Formula  Symmetry  Case  Method  Remark  Mean outward shift of the defect site's first shell of neighbours [Å]  Largest shift of a host atom [Å]
trigonal Co-Au-Al compound CoAu₃Al₆  P3m1, #156  neutral Au vacancy (V_Au) (next to 8 Al and 3 Au), 40-atom cell  DFT (r2SCAN)  -  -0.115  0.274
Mg2YAg  Cmcm  neutral Mg vacancy, 32-atom cell  DFT (r2SCAN)  -  -0.017  0.073
trigonal Hf₃AlCN  P3̄m1, #164  neutral Hf vacancy (V_Hf) (next to 6 N), 48-atom cell  DFT (r2SCAN)  -  0.132  0.134
monoclinic GaAlSSe₂  Cc, #9  neutral Al vacancy (V_Al), 30-atom cell  hybrid DFT (HSE06)  -  -0.316  1.519
Ni5Ge2  Cccm  neutral Ni-on-Ge antisite, 28-atom cell  DFT (r2SCAN)  -  -0.007  0.263
tetragonal ScMnRuSi₂ (scandium manganese ruthenium silicide)  I4̄m2, #119  neutral antisite Mn on the Sc sublattice (Mn_Sc), 25-atom cell  DFT (r2SCAN)  -  -0.005  0.016
Fe2SnBiO6  R3  neutral Fe vacancy (3-fold site), 40-atom cell  DFT (r2SCAN)  not the ground state  0.231  0.340
Mg2HfSnO6  R3  neutral Sn-on-Hf antisite, 40-atom cell  hybrid DFT (HSE06)  -  -0.010  0.021
Al2MnWO8  Cmmm  neutral Al-on-W antisite, 48-atom cell  DFT (r2SCAN)  -  -0.006  0.066
orthorhombic Sr-Zn-Ga compound SrZnGa  Imm2, #44  neutral Ga vacancy (V_Ga), 24-atom cell  DFT (r2SCAN)  -  0.050  0.285
monoclinic ordered Cd₀.₂₅Zn₀.₇₅S  Cm, #8  neutral S vacancy (V_S) (site 1 of 4), 32-atom cell  hybrid DFT (HSE06)  -  -0.152  0.766
monoclinic ordered Sn₀.₄₃₇₅Ge₀.₃₇₅Si₀.₁₈₇₅  Pm, #6  neutral antisite Sn on the Si sublattice (Sn_Si) (site 1 of 3), 32-atom cell  DFT (r2SCAN)  -  0.179  0.217
Y8AuGe5  I-4  neutral Au-on-Ge antisite (site 1 of 2), 28-atom cell  DFT (r2SCAN)  -  0.038  0.053
Hf2Nb4CN5  P3m1  neutral N vacancy (site 4 of 5), 48-atom cell  DFT (r2SCAN)  -  -0.005  0.071
monoclinic ZrTaSn₂S₈ (zirconium tantalum tin sulfide)  P2/m, #10  neutral S vacancy (V_S) (site 1 of 4), 24-atom cell  r2SCAN+D3(BJ)  -  -0.093  1.135
tetragonal Ru-Co-Cu-Al compound Ru₂Co₂CuAl₅  P4/mmm, #123  neutral antisite Ru on the Al sublattice (Ru_Al) (next to 6 Al, 4 Cu and 4 Ru), 40-atom cell  DFT (r2SCAN)  -  0.024  0.131
orthorhombic V-Co compound V₁₅Co  Cmmm, #65  neutral vanadium vacancy (Vac_V) (site 2 of 7), 32-atom cell  DFT (r2SCAN)  -  -0.090  0.104
triclinic ordered Hf₁.₂₅Zr₀.₂₅Ti₀.₅N  P1, #1  neutral antisite Hf on the Ti sublattice (Hf_Ti), 36-atom cell  DFT (r2SCAN)  -  0.059  0.079
trigonal Ta₂WN₃ (tantalum tungsten nitride)  P3, #143  neutral N vacancy (V_N), 36-atom cell  DFT (r2SCAN)  -  -0.082  0.202
orthorhombic MoVSe₄ (molybdenum vanadium selenide)  Pmma, #51  neutral Se vacancy (Vac_Se) (next to 1 Mo and 2 V), 24-atom cell  rVV10  -  0.192  0.511
monoclinic CdSn₅Se₆ (cadmium tin selenide)  C2/m, #12  neutral antisite Sn on the Se sublattice (Sn_Se) (site 2 of 2), 36-atom cell  DFT (r2SCAN)  -  0.007  0.203
triclinic ordered In₀.₁₂₅Ga₀.₈₇₅P₀.₂₅As₀.₇₅  P1, #1  neutral Ga vacancy (V_Ga) (site 5 of 7), 32-atom cell  DFT (r2SCAN)  -  -0.047  0.320
Ag5BiTe6  C2/m  neutral Bi-on-Te antisite (site 2 of 2), 36-atom cell  DFT (r2SCAN)  -  0.057  0.585
TiCo4Al5  P4/mmm  neutral Ti-on-Co antisite (site 2 of 2), 40-atom cell  DFT-PBEsol  -  0.115  0.133